First-principles data

monoclinic MnSbS2Br [C2/m, #12]
functional: r²SCAN+rVV10 and PBEsol+U
strongest infrared line: 145 cm-1
strongest infrared line's intensity: 970 km/mol
total infrared intensity: 2360 km/mol
highest polar longitudinal frequency: 335 cm-1

calcium scandium silicate garnet
functional: r²SCAN
strongest infrared line: 814 cm-1
strongest infrared line's intensity: 4863 km/mol
total infrared intensity: 17206 km/mol
highest polar longitudinal frequency: 982 cm-1

YVF5 [C2/c]
functional: r²SCAN+U and HSE06
strongest infrared line: 487 cm-1
strongest infrared line's intensity: 732 km/mol
total infrared intensity: 2006 km/mol
highest polar longitudinal frequency: 635 cm-1

LiTi2(PO4)3 [R-3c]
functional: r²SCAN
strongest infrared line: 993 cm-1
strongest infrared line's intensity: 4746 km/mol
total infrared intensity: 27646 km/mol
highest polar longitudinal frequency: 1254 cm-1

zircon-type thulium phosphate
functional: r²SCAN
strongest infrared line: 994 cm-1
strongest infrared line's intensity: 2132 km/mol
total infrared intensity: 4646 km/mol
highest polar longitudinal frequency: 1194 cm-1

O3-NaRhO2 [R-3m, #166]
functional: r²SCAN
strongest infrared line: 510 cm-1
strongest infrared line's intensity: 1491 km/mol
total infrared intensity: 1806 km/mol
highest polar longitudinal frequency: 621 cm-1

CuCoTeO6 [Pc]
functional: r²SCAN+U and HSE06
strongest infrared line: 550 cm-1
strongest infrared line's intensity: 1345 km/mol
total infrared intensity: 6263 km/mol
highest polar longitudinal frequency: 759 cm-1

2H-copper aluminum oxide [P63/mmc, #194]
functional: r²SCAN
strongest infrared line: 507 cm-1
strongest infrared line's intensity: 1632 km/mol
total infrared intensity: 2606 km/mol
highest polar longitudinal frequency: 881 cm-1

BaGa4Se7 [Pc]
functional: r²SCAN+rVV10 and r²SCAN
strongest infrared line: 215 cm-1
strongest infrared line's intensity: 297 km/mol
total infrared intensity: 2210 km/mol
highest polar longitudinal frequency: 299 cm-1

Ba4SrSn5O15 [P4/mmm]
functional: r²SCAN
strongest infrared line: 250 cm-1
strongest infrared line's intensity: 3388 km/mol
total infrared intensity: 19908 km/mol
highest polar longitudinal frequency: 796 cm-1

orthorhombic Ba(NH3)2(BH4)2 [Pnc2, #30]
functional: r²SCAN+rVV10 and r²SCAN
strongest infrared line: 2389 cm-1
strongest infrared line's intensity: 416 km/mol
total infrared intensity: 5089 km/mol
highest polar longitudinal frequency: 3544 cm-1

anhydrite (calcium sulfate) [Cmcm, #63]
functional: r²SCAN
strongest infrared line: 1089 cm-1
strongest infrared line's intensity: 934 km/mol
total infrared intensity: 3594 km/mol
highest polar longitudinal frequency: 1240 cm-1